Simulation summary

formula; symmetry; case; theory; remark; highest phonon wavenumber at q = 0 (without LO–TO splitting) [cm⁻¹]
SrPd2Si2; P4/nmm; -; HSE06 hybrid DFT; without LO-TO splitting; 286
C10H8N2O2Se; P-1; -; rVV10; without LO-TO splitting; 3125
Al1 Ta1 W6; R-3m; -; EAM (force field); without LO-TO splitting; 294
Pd1 Pt1 Ti2; Pm; -; MACE-MPA-0 (machine-learned potential); "doubtful; without LO-TO splitting"; 217
C12H12S4; P21/c; under an applied pressure of 6 GPa; SevenNet-0+D3(BJ) (machine-learned potential); without LO-TO splitting; 3032
Ni1 Si2; Fm-3m; biaxially strained by +0.75% in the (001) plane; DFT (PBEsol); without LO-TO splitting; 341
Mg4CoCu3; P4/mmm; -; DFT (PBEsol); without LO-TO splitting; 307
Hf1 Mo6 P4; P-6m2; -; DFT (PBEsol); without LO-TO splitting; 429